DFT results

Within PBEsol, trigonal GaAl2BN4 (P3m1) (under 12 GPa) is found to have a computed direct band gap of 3.713 eV.